compound & method & N-C bond length in the transition state (breaking bond) [Å] & magnitude of the imaginary vibrational wavenumber at the saddle point, slab kept rigid [cm⁻¹] & q_ads(TS), net Bader charge [e] & ΔE_ZPE‡ for the forward reaction [eV] \\
\hline
decomposition of adsorbed CH3N(CH)CHCHNCH3 to adsorbed CH3NCHCH and adsorbed CH3NCH on Co/Si-terminated CoSi(100) & rev-vdW-DF2 & 2.10 & 362 & -1.24 & -0.09 \\
the reaction CH3CH(CH2)NC(CH3)NC(CH2)CH2* → CH3C(N)NC(CH2)CH2* + CH3CHCH2* on Cu(111) & rev-vdW-DF2 & 2.13 & 384 & -1.05 & -0.09 \\